When the Sc-N pair (Sc<sub>Ga</sub>–N<sub>i</sub>) in wurtzite GaN in P6<sub>3</sub>mc (charge +2, spin 1/2, about Cs symmetry, nucleus: Ga with 3 N at 1.87 Å, 2.56 Å from the atom with the most spin) is calculated with DD-PBE0 on HSE06 geometries (remark: the isotropic part lacks core polarization), the isotropic ⁶⁹Ga hyperfine coupling a is 4.67 MHz and the axial ⁶⁹Ga hyperfine coupling b (A∥ = a + 2b) is 0.33 MHz.

We ran HSE on W at the Ga position in monoclinic Ga<sub>2</sub>O<sub>3</sub> (charge 0, spin 3/2, on the Ga site with 6 O at a mean 2.00 Å, about Cs symmetry, nucleus: Ga with 6 O at 1.92 to 2.08 Å, 3.1 Å from the atom with the most spin, mean of 2 alike) (remark: the isotropic part lacks core polarization) and found that its isotropic ⁶⁹Ga hyperfine coupling a is 74.7 MHz and its axial ⁶⁹Ga hyperfine coupling b (A∥ = a + 2b) is 0.88 MHz.